DFT results

According to DFT (PBEsol), Hg$_{7}$Se$_{5}$Te$_{2}$ [R3m] (+1.5% biaxial strain in the (0001) plane) has a ΔE vs. the undeformed cell of 3.328 meV/atom and an average in-plane stress (σ$_{xx}$ + σ$_{yy}$)/2 (tensile > 0) of 1.171 GPa.
According to PET-MAD-S 1.6 (machine-learned potential), Fr9Bi2Sb [Immm] (-0.75% biaxial strain in the (010) plane) (remark: doubtful: it relaxed to a cell whose proportions differ from the given one's by over 8%) has a ΔE vs. the undeformed cell of 0.605 meV/atom and an average in-plane stress (σ$_{xx}$ + σ$_{yy}$)/2 (tensile > 0) of -0.191 GPa.
According to r2SCAN meta-GGA, Pd$_{3}$Co$_{4}$Ru [Cm] (remark: doubtful) has a mean atomic volume of 13.1 Å3/atom.
According to DFT (PBEsol), K$_{2}$PtI$_{3}$Br [Amm2] has a mean atomic volume of 38.8 Å3/atom.